First-principles data

Ni2SeTe (P-6m2, No. 187) | DFT-PBE | near-Fermi-level density of states (DOS, window half-width ≈ 0.4 eV) 0.697 states/eV per atom
Pd3CoS2Te2 (P3m1, No. 156) | DFT-r2SCAN | atomic volume 18.1 Å³ per atom